Simulation summary

Ti3Au [I4/mmm] by rev-vdW-DF2 (remark: doubtful) → mean Fermi velocity 1.770 10⁵ m/s
KPtO6I [P312] by DFT-LDA → formation energy -1.07 eV per atom
BaAg2S2 [P-3m1] by HSE06 hybrid DFT → calculated band gap 1.99 eV
BSi2As [I-42d], at 3 GPa by r2SCAN meta-GGA (remark: without LO-TO splitting) → highest zone-center phonon frequency 779 cm⁻¹